Calculated properties

Q: What does hybrid DFT (HSE06) give for ordered Ga₀.₅Al₀.₅Sb (P4̄m2)?
A: The calculated band gap is 1.07 eV.

Task: estimate the DFT (r2SCAN) result for Ca₂ZrO₄ (Pbam) (remark: without LO-TO splitting).
Answer: top zone-centre optical mode 652 1/cm

Task: estimate the HISS result for Mg₂ZnAs₂ (P3m1).
Answer: calculated Eg (HISS) 1.42 eV and calculated Eg^dir − Eg (HISS) 0.35 eV

Q: What does r²SCAN+rVV10 give for HgCdS2 (P3m1)?
A: The ΔHf is -0.49 eV per atom.

Q: What does DFT (r2SCAN) give for an Ag₂SO₃(110) slab (P2₁/c)?
A: The surface energy is 0.36 J/m2.

Q: What does r²SCAN, with independent particles give for CrTi₃S₆ (R3̄)?
A: The k (film, λ = 365 nm) is 1.26 and the real part of the film's complex refractive index at 365 nm is 2.54.

Task: estimate the r²SCAN with the coupling to phonons result for Zr₆N₅ (C2/m).
Answer: r2SCAN Sommerfeld coefficient 15.04 mJ/(mol K²)

Q: What does DFT (r2SCAN) give for Zr₃ZnO (Cmcm)?
A: The r2SCAN Fermi-surface spread of the superconducting gap Δk, including any spin-orbit correction is 30 %, the defect-free London length λL is 69.6 nm, the intrinsic coherence length ξ0 (r²SCAN, SOC-corrected where applicable) is 249 nm, the λ⟨ω²⟩ (r2SCAN, with any SOC correction) is 229 meV² and the logarithmic moment ω_log of the Eliashberg spectral function at the r2SCAN level, after any spin-orbit correction is 17.4 meV.

Q: What does Boltzmann equation in r²SCAN give for ScGa(BO3)2 (R-3)?
A: The fractional contribution of intermode tunnelling to κph at T = 300 K from the phonon Boltzmann equation in r2SCAN is 2.40 %, the lattice thermal conductivity anisotropy ratio κ_max/κ_min at 300 K (BTE, r2SCAN) is 1.19, the lattice thermal conductivity along the least conductive direction at 300 K (BTE, r2SCAN) is 12.77 W m-1 K-1, the average phonon linewidth-to-frequency ratio at 300 K from the Boltzmann transport equation with r2SCAN is 1.14 % and the κl,avg at T = 300 K (r²SCAN) is 14.39 W m-1 K-1.

Task: estimate the r²SCAN+rVV10 result for Cu₂HgGeTe₃Se (Cm).
Answer: volume 26.8 Å³ per atom

Q: What does r²SCAN+U give for Cu3MgV4O14 (P1) (remark: without scattering by spins)?
A: The κL along a at 300 K (BTE, r2SCAN+U) is 1.43 W m-1 K-1, the r2SCAN+U phonon thermal conductivity in the b direction at 300 K from the Boltzmann transport equation is 1.50 W m-1 K-1, the lattice thermal conductivity along the c axis at 300 K (BTE, r2SCAN+U) is 1.81 W m-1 K-1, the phonon thermal conductivity κph in the direction where it is highest, from the Boltzmann equation with r2SCAN+U at 300 K is 1.86 W m-1 K-1 and the directionally averaged isotopically pure lattice thermal conductivity κ_lat at 300 K from the Boltzmann transport equation with r²SCAN+U is 1.52 W m-1 K-1.

Task: estimate the DFT (r2SCAN) result for Sc₂SnTe₄ (C2/m).
Answer: calculated density 5.26 g/cc, ΔE vs. competing phases 35 meV per atom and cohesive energy per atom 3.98 eV per atom

Task: estimate the r²SCAN with independent particles and r²SCANh's gap, where absorption reaches 1 per μm result for Na₂Ti₃O₇ (P2₁/m) (gap: own, wavelength: 546, thickness: 500).
Answer: photon energy at α = 1 × 10⁴ cm⁻¹ 4.54 eV

Task: estimate the DFT (r2SCAN) result for Ho₂ZnSb₄ (P4̄m2).
Answer: elastic shear modulus 32 GPa and Young's modulus E 83 GPa

Task: estimate the r²SCAN with independent particles and r²SCANh's gap, at 589 nm result for BaSr3Ti4O12 (P4/mmm) (gap: own, wavelength: 589, thickness: 500).
Answer: refractive index at 589 nm (for photon energies below the direct gap) 2.38 and birefringence Δn at 589 nm for a photon energy below the direct gap 0.002

Q: What does DFT (r2SCAN) give for chalcopyrite CdSnAs₂?
A: The ΔHf is -0.20 eV per atom.
Experiment gives CdSnAs2 (I-42d) a formation enthalpy of -60.7 kJ/mol.